{"formula": "trigonal MgCd2Zn3Se6 (magnesium cadmium zinc selenide)", "sg": "P31m, #157", "case": "+2.4% axial strain in the [1-100] direction", "xc": "PET-OMAD-S+D3(BJ) (machine-learned potential)", "strain energy [meV per atom]": 2.060, "uniaxial stress (tension positive) [GPa]": 1.146}
{"formula": "trigonal La2Y2Lu2O9 (lanthanum yttrium lutetium oxide)", "sg": "P3m1, #156", "case": "+2.4% axial strain in the [0001] direction", "xc": "DFT-PBE", "strain energy [meV per atom]": 2.879, "uniaxial stress (tension positive) [GPa]": 2.667}
{"formula": "cubic BaSnO3", "sg": "Pm-3m", "case": "+0.5% uniaxial strain along [111]", "xc": "DFT-PBEsol", "strain energy [meV per atom]": 0.207, "uniaxial stress (tension positive) [GPa]": 1.137}
{"formula": "HfZrSiGeO8", "sg": "I-4m2", "case": "-3% uniaxial strain along [110]", "xc": "DFT-PBE", "strain energy [meV per atom]": 4.865, "uniaxial stress (tension positive) [GPa]": -4.295}
{"formula": "CdZn2Te3", "sg": "P3m1", "case": "-2% uniaxial strain along [1-100]", "xc": "bond-order (force field)", "strain energy [meV per atom]": 1.606, "uniaxial stress (tension positive) [GPa]": -0.774}
{"formula": "AuBr", "case": "sheet, +3% uniaxial strain in its plane, at right angles to a shortest lattice vector", "xc": "DFT-PBEsol", "strain energy [meV per atom]": 0.979, "in-plane uniaxial stress (+ tensile, − compressive) [N/m]": 0.260}
{"formula": "trigonal W2SSe3", "sg": "P3m1, #156", "case": "+1.5% axial strain in the [1-100] direction", "xc": "r2SCAN+D3(BJ)", "strain energy [meV per atom]": 2.807, "uniaxial stress (tension positive) [GPa]": 2.977}
{"formula": "AlB3N4", "sg": "Pm", "case": "+2% uniaxial strain along [100], other dimensions held", "xc": "GFN1-xTB (tight binding)", "strain energy [meV per atom]": 4.701, "uniaxial stress (tension positive) [GPa]": 9.173}
{"formula": "cubic copper(I) sulfide", "sg": "Pn-3m, #224", "case": "under biaxial strain of -3% in the (001) plane", "xc": "DFT-r2SCAN", "strain energy [meV per atom]": 1.075, "average in-plane normal stress (+ tensile, − compressive) [GPa]": -0.079}
{"formula": "orthorhombic Zr-Ti-Pb compound ZrTiPb2", "sg": "Pmma, #51", "case": "+2% axial strain in the [100] direction", "xc": "DFT-PBE", "remark": "doubtful", "strain energy [meV per atom]": 1.828, "uniaxial stress (tension positive) [GPa]": 1.236}
{"formula": "trigonal tellurium", "case": "-2% axial strain in the [1-100] direction", "xc": "MACE-MPA-0+D3(BJ) (machine-learned potential)", "remark": "doubtful: it relaxed to a cell whose proportions differ from the given one's by over 8%", "strain energy [meV per atom]": 0.703, "uniaxial stress (tension positive) [GPa]": -0.342}
{"formula": "PtRh2Ni3Al6", "sg": "Pmm2", "case": "+3% biaxial strain in the (100) plane", "xc": "PET-MAD-S 1.6 (machine-learned potential)", "strain energy [meV per atom]": 12.93, "average in-plane normal stress (+ tensile, − compressive) [GPa]": 5.826}
{"formula": "B2 ZrCu", "case": "under biaxial strain of +1.5% in the (001) plane", "xc": "CHGNet 0.3.0 (machine-learned potential)", "strain energy [meV per atom]": 1.554, "average in-plane normal stress (+ tensile, − compressive) [GPa]": 0.920}
{"formula": "trigonal WMoS3Se", "sg": "P3m1, #156", "case": "under biaxial strain of +1.5% in the (0001) plane", "xc": "PBE+D3(BJ)", "strain energy [meV per atom]": 6.476, "average in-plane normal stress (+ tensile, − compressive) [GPa]": 3.918}
{"formula": "hexagonal CSi5", "sg": "P-6m2, #187", "case": "under biaxial strain of +0.5% in the (0001) plane", "xc": "Tersoff (force field)", "strain energy [meV per atom]": 0.592, "average in-plane normal stress (+ tensile, − compressive) [GPa]": 1.158}
{"formula": "trigonal GeBi2Sb2Te7", "sg": "P3m1, #156", "case": "under biaxial strain of +1.5% in the (0001) plane", "xc": "rev-vdW-DF2", "strain energy [meV per atom]": 2.894, "average in-plane normal stress (+ tensile, − compressive) [GPa]": 0.957}
{"formula": "Ge3Si", "sg": "P3m1", "case": "+3.6% uniaxial strain along [11-20]", "xc": "PET-OMAD-S (machine-learned potential)", "strain energy [meV per atom]": 9.139, "uniaxial stress (tension positive) [GPa]": 3.574}
{"formula": "spinel ZnIn2O4", "sg": "Fd-3m", "case": "+2% uniaxial strain along [111]", "xc": "DFT-PBE", "strain energy [meV per atom]": 2.762, "uniaxial stress (tension positive) [GPa]": 3.530}
{"formula": "D019 Ti3Ga", "sg": "P63/mmc, #194", "case": "+0.75% axial strain in the [11-20] direction", "xc": "rev-vdW-DF2", "strain energy [meV per atom]": 0.156, "uniaxial stress (tension positive) [GPa]": 0.693}
{"formula": "face-centered cubic cobalt", "case": "under biaxial strain of +2.4% in the (001) plane", "xc": "EAM (force field)", "strain energy [meV per atom]": 8.732, "average in-plane normal stress (+ tensile, − compressive) [GPa]": 4.726}
{"formula": "fluorite-type nickel disilicide", "case": "-0.8% axial strain in the [001] direction", "xc": "PET-OMAD-S (machine-learned potential)", "strain energy [meV per atom]": 0.309, "uniaxial stress (tension positive) [GPa]": -0.967}
{"formula": "HgTe", "sg": "F-43m", "case": "+3% shear strain between [110] and [001]", "xc": "MACE-MPA-0 (machine-learned potential)", "strain energy [meV per atom]": 2.189, "shear stress component [GPa]": 0.634}
{"formula": "TaNO", "sg": "C2/m", "case": "+1.6% biaxial strain in the (001) plane, other dimensions held", "xc": "DFT-PBEsol", "strain energy [meV per atom]": 11.37, "average in-plane normal stress (+ tensile, − compressive) [GPa]": 8.500}
{"formula": "orthorhombic Sr2Cu2SiGe", "sg": "Pmm2, #25", "case": "under biaxial strain of -1% in the (001) plane", "xc": "PET-MAD-S 1.6 (machine-learned potential)", "strain energy [meV per atom]": 1.356, "average in-plane normal stress (+ tensile, − compressive) [GPa]": -0.948}